First-principles data

formula	symmetry	system	theory	remark	result
MoFeIr2B2	Pmn21	-2% biaxial strain in the (010) plane	PBEsol	-	length of lattice vector a 3.269 Å; unit-cell parameter b 6.257 Å; length of lattice vector c 6.525 Å; density 13.88 g/cm^3; ⟨d_NN⟩ 2.203 Å; minimum first-shell distance around Ir 2.090 Å
3R-MoSe2	-	(0001) plane strained biaxially by -3%	GFN1-xTB (tight binding)	doubtful: it relaxed to a cell whose proportions differ from the given one's by over 8%	energy difference ΔE with respect to the unstrained lattice 18.39 meV/atom; mean in-plane stress σ_∥ (positive = tensile) -5.108 GPa
trigonal HfMoC	P3m1	-	PET-OMAD-S (machine-learned potential)	-	average volume per atom 13.8 Å³/atom
rhombohedral B6Sb	R-3m	-	PBE	-	harmonic mean of the directional hole effective masses 0.527 m_0